When cubic lithium beryllium antimonide (LiBeSb) [F-43m, cubic] is calculated with r2SCAN meta-GGA, the rigidity modulus is 55 GPa and the Young's modulus E is 125 GPa.
When hexagonal zirconium vanadium boride (ZrV2B6) [P6/mmm, hexagonal] is calculated with DFT (PBE), the rigidity modulus is 234 GPa and the Young's modulus E is 543 GPa.
We ran r2SCAN meta-GGA on cubic manganese nickel germanide (MnNiGe) [F-43m, cubic] and found that its rigidity modulus is 49 GPa and its Young's modulus E is 130 GPa.
We ran r2SCAN meta-GGA on monoclinic KNb(PO4)2 [C2/m, monoclinic] and found that its rigidity modulus is 20 GPa and its Young's modulus E is 50 GPa.
In experiments on CrSi2 (P6222), the shear modulus is 147 GPa and the Young's modulus is 347 GPa. We ran DFT (PBE) on CrSi2 [I4/mmm] and found that its rigidity modulus is 171 GPa and its Young's modulus E is 398 GPa.
We ran r2SCAN meta-GGA on cubic Fe2TaGa intermetallic [Fm-3m, cubic] and found that its rigidity modulus is 98.7 GPa and its Young's modulus E is 246 GPa.
We ran r2SCAN meta-GGA on orthorhombic manganese nickel zinc boride (Mn3NiZnB4) [Imm2, orthorhombic] and found that its rigidity modulus is 132 GPa and its Young's modulus E is 322 GPa.
We ran r2SCAN meta-GGA on Re2B [I4/mcm] and found that its rigidity modulus is 138 GPa and its Young's modulus E is 371 GPa.
We ran r2SCAN meta-GGA on MoGeSi [I4mm] and found that its rigidity modulus is 172.9 GPa and its Young's modulus E is 401 GPa.
We ran r2SCAN+rVV10 on SO3 [Cc] and found that its rigidity modulus is 15 GPa and its Young's modulus E is 35 GPa.
Measurements on GdAlO3 (Pnma) find a shear modulus of 120 GPa (perovskite, isotropic aggregate). When orthorhombic GdAlO3 is calculated with r2SCAN+rVV10, the rigidity modulus is 125 GPa and the Young's modulus E is 313 GPa.
We ran r2SCAN meta-GGA on hexagonal vanadium iridium gallium carbide (V4IrGaC2) [P-6m2, hexagonal] and found that its rigidity modulus is 155 GPa and its Young's modulus E is 381 GPa.
We ran DFT (PBE) on CaNb2B6 [P6/mmm] and found that its rigidity modulus is 216 GPa and its Young's modulus E is 493 GPa.
We ran r2SCAN meta-GGA on tetragonal Cu2GeO4 [I-42m, tetragonal] and found that its rigidity modulus is 44 GPa and its Young's modulus E is 117 GPa.
When Re4Os2BeB2 [Pbcn] is calculated with r2SCAN meta-GGA, the rigidity modulus is 136 GPa and the Young's modulus E is 363 GPa.
When hexagonal cesium aluminum fluoride (CsAl2F7) [P6/m, hexagonal] is calculated with r2SCAN+rVV10, the rigidity modulus is 32 GPa and the Young's modulus E is 79 GPa.
We ran r2SCAN meta-GGA on double perovskite Ba2CaOsO6 and found that its rigidity modulus is 61.3 GPa and its Young's modulus E is 158 GPa.
When tetragonal beryllium aluminum boride (Be5Al3B4) [P-4m2, tetragonal] is calculated with DFT (PBE), the rigidity modulus is 130 GPa and the Young's modulus E is 299 GPa.
When orthorhombic cesium silver niobium sulfide (Cs2AgNbS4) [Fddd, orthorhombic] is calculated with r2SCAN+rVV10, the rigidity modulus is 8 GPa and the Young's modulus E is 20 GPa.
When Cu3Au-type NbIr3 is calculated with DFT (PBE), the rigidity modulus is 207 GPa and the Young's modulus E is 510 GPa.
We ran r2SCAN+rVV10 on orthorhombic cesium sodium bismuth antimonide (CsNaBiSb) [P2_12_12_1, orthorhombic] and found that its rigidity modulus is 5 GPa and its Young's modulus E is 13 GPa.
We ran r2SCAN meta-GGA on BaInGa [P63/mmc] and found that its rigidity modulus is 25 GPa and its Young's modulus E is 61 GPa.
We ran DFT (PBE) on V4Mo3Sn [Im-3m] and found that its rigidity modulus is 89 GPa and its Young's modulus E is 234 GPa.
When orthorhombic cesium gold lead germanide (Cs3AuPb2Ge2) [Pmmn, orthorhombic] is calculated with r2SCAN+rVV10, the rigidity modulus is 6.8 GPa and the Young's modulus E is 18 GPa.